Simulation summary

a shorted capacitor of polar (Pca21) Hf0.5Zr0.5O2 (001) between Mo(110) electrodes, 8 cation planes thick, ordered alloy, bcc Mo strained to fit the film, abrupt single-domain model, polarization counted from cubic fluorite, with 1/6 O removed for each outermost cation at its top interface / PBEsol on r2SCAN+rVV10 geometries (remark: not checked against measurements) / up-minus-down polarization difference in n-type SBH, averaged over both electrodes 0.02 eV / Eup − E_down per unit area -0.04 J m-2
a shorted capacitor of polar (Pca21) Hf0.5Zr0.5O2 (001) between W(110) electrodes, 8 cation planes thick, ordered alloy, bcc W strained to fit the film, abrupt single-domain model, polarization counted from cubic fluorite, with Nb in place of all the outermost cations and 1/2 O added for each outermost cation at its top interface / RPBE on r2SCAN+rVV10 geometries (remark: not checked against measurements) / up-minus-down polarization difference in n-type SBH, averaged over both electrodes -0.26 eV / Eup − E_down per unit area -0.45 J m-2
a shorted capacitor of polar (Pca21) Hf0.5Zr0.5O2 (111) between Ru(0001) electrodes, 6 cation planes thick, ordered alloy, hcp Ru strained to fit the film, abrupt single-domain model, polarization counted from cubic fluorite, with W in place of all the outermost cations and 1 O added for each outermost cation at its top interface / r2SCAN+rVV10 (remark: not checked against measurements) / up-minus-down polarization difference in n-type SBH, averaged over both electrodes -0.30 eV / Eup − E_down per unit area -0.39 J m-2 / top-electrode voltage needed to cancel the built-in energy bias between the two polarities, to first order 0.64 V
wurtzite Al0.67Sc0.33N(0001) capacitor with short-circuited Al(111) electrodes, 8 cation planes thick, ordered alloy with zigzag chains of the rarer cation, fcc Al strained to fit the film, abrupt single-domain model, with 1/3 N added for each outermost cation at its top interface / r2SCAN+rVV10 (remark: not checked against measurements; an electrode reconstructed) / up-minus-down polarization difference in n-type SBH, averaged over both electrodes -0.14 eV / Eup − E_down per unit area 0.04 J m-2 / top-electrode voltage needed to cancel the built-in energy bias between the two polarities, to first order -0.02 V
short-circuited Pt(001)/PbTiO3(001)/Pt(001) capacitor with a tetragonal P4mm film, 17 cation planes thick, ending in PbO, fcc Pt strained to fit the film, abrupt single-domain model, with Sr in place of all the outermost cations at its top interface / TASK on r2SCAN+rVV10 geometries (remark: not checked against measurements; carriers spilled into the film in r2SCAN+rVV10, so barriers and fields reflect a pinned band edge, not the interface) / up-minus-down polarization difference in n-type SBH, averaged over both electrodes -0.96 eV
P4mm BaTiO3(001) slab between two SrO-terminated SrRuO3(001) electrodes held at the same potential, 17 cation planes thick, ending in TiO2, cubic perovskite SrRuO3 strained to fit the film, abrupt single-domain model, with Zr in place of all the outermost cations at its top interface / RPBE on r2SCAN+rVV10 geometries (remark: not checked against measurements; a band edge is near the Fermi level in r2SCAN+rVV10, so carriers may spill into the film) / up-minus-down polarization difference in n-type SBH, averaged over both electrodes 0.31 eV